DFT results

MVS predicts that CsInBiH(11-20) surface in P3m1, trigonal (4.8 Å thick layer) has an ionization energy of 4.0 eV. PBEsol predicts that MgRh2Bi4 in R-3m, rhombohedral has a calculated band gap of 0.0 eV. rVV10 predicts that a two-dimensional crystal of Zr2SSe3 in Pmn21, orthorhombic (4 ML) has a cleavage energy of 0.4 J/m². r2SCAN+rVV10+SOC gives Sc3Pd2In3(10-10) surface in P-62m, hexagonal (6.4 Å thick layer) a density of states within about 0.2 eV of the Fermi level of 0.822 states/eV per atom. HSE06 gives Ti5In2Sb in I4/mmm, tetragonal a density of states within about 0.2 eV of the Fermi level of 0.574 states/eV per atom. r2SCAN+D3(BJ)-ATM gives Hf substituting for In (site 2 of 5) in In5Al2PAs6 in Imm2 (1 in 10) a calculated widest gap near the Fermi level of 1.018 eV and a calculated gap between filled and empty levels of 0.000 eV. PBEsol predicts that LaNi2Si2 in P4/nmm, tetragonal has a volume of 16 Å³ per atom. optPBE-vdW gives Ti4RhCo in P4/mmm, tetragonal (remark: doubtful: the run may have ended in a false, metastable or unconverged electronic or spin state) a largest spin moment on one atom of 0.001 μB.